Computed values

* Ti3Hf2Zr3Si8 [Pmm2]: PET-OMat-S (machine-learned potential) V/N 16.9 Å³ per atom
* 3R-molybdenum disulfide [R3m], -1% (0001) biaxial strain: PBE+D3(BJ) static k value 13.0 [experiment: unstrained MoS2 (2H, P63/mmc): static permittivity = 6.28 (single crystal, along c, 298 K, derived from single-oscillator fit, infrared reflectance)]
* trigonal Zr3Nb3C4 [P3m1], external pressure of 5 GPa: r2SCAN V/N 14.2 Å³ per atom
* trigonal CoAgCu [P3m1]: MACE-MPA-0 (machine-learned potential) (remark: not the ground state) ΔEf 0.30 eV per atom